Computed values

formula & case & method & remark & shortest bond length Si-Ge [Å] & longest bond length Si-Ge [Å] & bond length Si-Ti (to the adsorbate) [Å] \\
\hline
Si0.5Ge0.5(100)-(2×1), with one H on each dimer atom & surface Si atom (bonded to 3 Ge, and to Ti of the adsorbate; level with the adsorbate-free surface's top heavy atom) beside the adsorbed product of the step Si-H* + TiCl4 → Si-TiCl3* + HCl, coverage 0.82 per nm² & r2SCAN+rVV10 & one random arrangement of the alloy; the product may have lower forms & 2.40 & 2.46 & 2.52 \\